Within rSCAN, a nanosheet of PtSSe (double layer, interlayer rotation 180°, Se–Se eclipsed across the interface) (remark: doubtful) is found to have a CBM depth below vacuum of 5.38 eV.
A nanosheet of tungsten telluride (WTe2) was studied in PBE, where its CBM depth below vacuum equals 3.57 eV.
A nanosheet of lead(II) selenide (PbSe) (bilayer, 180° twist, Pb above a hollow site) was studied in HSE06 (remark: doubtful), where its CBM depth below vacuum equals 5.65 eV.
Within PBE+D3(BJ), a nanosheet of gallium(II) selenide (GaSe) (bilayer, parallel stacking, Se over Ga) is found to have a CBM depth below vacuum of 3.99 eV.
A nanosheet of molybdenum(IV) telluride (MoTe2) (bilayer, one layer rotated by 180°, Te directly above Mo) was studied in LDA, where its CBM depth below vacuum equals 4.12 eV.
Within LDA, a nanosheet of tungsten disulphide (WS2) (parallel-stacked bilayer, S on top of S) is found to have a CBM depth below vacuum of 4.08 eV.
A nanosheet of tin(IV) sulfide (SnS2) was studied in r2SCAN+rVV10, where its CBM depth below vacuum equals 5.21 eV.
Within HSE06+D3(BJ), a nanosheet of ordered In0.5Ga0.5S (bilayer, one layer rotated by 180°, S directly above Ga) (remark: doubtful) is found to have a CBM depth below vacuum of 3.94 eV.
Within HSEsol, a nanosheet of zirconium(IV) sulfide (ZrS2) (double layer, interlayer rotation 180°, S–S eclipsed across the interface) is found to have a CBM depth below vacuum of 5.28 eV.
A nanosheet of Bi2STe2 (bilayer, one layer rotated by 180°, Te directly above S) was studied in rVV10 (remark: doubtful), where its CBM depth below vacuum equals 4.64 eV.
A sheet of InTe was studied in HSE06, where its CBM depth below vacuum equals 3.54 eV.
A nanosheet of BiSbSe3 (bilayer, parallel stacking, Se over Sb) was studied in vdW-DF-C09 (remark: doubtful), where its CBM depth below vacuum equals 4.93 eV.
Within LDA, a nanosheet of bismuth(III) telluride (Bi2Te3) is found to have a CBM depth below vacuum of 4.57 eV.
A nanosheet of SSeSn (bilayer, parallel stacking, S over Se) was studied in LDA (remark: doubtful), where its CBM depth below vacuum equals 5.35 eV.
A nanosheet of Sb2SeTe2 (bilayer, parallel stacking, Se over Sb) was studied in HSE06 (remark: doubtful), where its CBM depth below vacuum equals 3.97 eV.
Within r2SCAN+D3(BJ), a nanosheet of ordered GaSe0.5S0.5 (bilayer, 180° twist, S above a hollow site) (remark: doubtful) is found to have a CBM depth below vacuum of 3.63 eV.
A sheet of MoSe2 (two layers, turned 180°, Se over Se) was studied in PBE+SOC, where its CBM depth below vacuum equals 3.82 eV.
Within PBE+D3(BJ), a nanosheet of indium(II) selenide (InSe) (double layer, interlayer rotation 180°, Se–Se eclipsed across the interface) is found to have a CBM depth below vacuum of 4.51 eV.
Within PW91, a nanosheet of BiSbSnTe4 is found to have a CBM depth below vacuum of 4.35 eV.
A nanosheet of boron nitride (BN) (bilayer, one layer rotated by 180°, N directly above B) was studied in LDA, where its CBM depth below vacuum equals 1.86 eV.
A nanosheet of BiSbTe3 (double layer, interlayer rotation 180°, Te–Te eclipsed across the interface) was studied in PBE+D3 (remark: doubtful), where its CBM depth below vacuum equals 4.33 eV.
Within PBE, a nanosheet of PbSb2Te4 (2L, θ = 0°, Te aligned over a deeper Te atom) is found to have a CBM depth below vacuum of 4.35 eV.
Within optB86b-vdW, a nanosheet of hafnium(IV) selenide (HfSe2) (parallel-stacked bilayer, Se on top of Se) is found to have a CBM depth below vacuum of 5.70 eV.
Within PBEsol+D3, a sheet of SbBiSeTe2 (two layers, parallel, Te over Te) (remark: doubtful) is found to have a CBM depth below vacuum of 4.42 eV.
A sheet of ZrAsBr (two layers, parallel, As over Br) was studied in r2SCAN (remark: doubtful), where its CBM depth below vacuum equals 3.51 eV.
Within r2SCAN+rVV10, a sheet of InGaSeTe (remark: doubtful) is found to have a CBM depth below vacuum of 3.52 eV.
A nanosheet of ordered In0.5Ga0.5O (bilayer, 180° twist, O above a hollow site) was studied in optB88-vdW (remark: doubtful: the smearing may have much effect on the result), where its CBM depth below vacuum equals 7.37 eV.
A nanosheet of STeW (bilayer, parallel stacking, S over W) was studied in PBE+D3(BJ) (remark: doubtful), where its CBM depth below vacuum equals 3.01 eV.
A nanosheet of cobalt dibromide (CoBr2) was studied in HSEsol (remark: doubtful: the run may have ended in a false, metastable or unconverged electronic or spin state), where its CBM depth below vacuum equals 4.04 eV.
A nanosheet of platinum(IV) selenide (PtSe2) (bilayer, one layer rotated by 180°, Se over deeper-lying Se) was studied in PBE+rVV10L (remark: doubtful), where its CBM depth below vacuum equals 4.49 eV.
Within LDA, a nanosheet of SSeW (bilayer, one layer rotated by 180°, Se directly above S) (remark: doubtful) is found to have a CBM depth below vacuum of 4.80 eV.
A nanosheet of MoSeTe (two stacked monolayers, same orientation, selenium over hollow sites) was studied in LDA (remark: doubtful), where its CBM depth below vacuum equals 3.67 eV.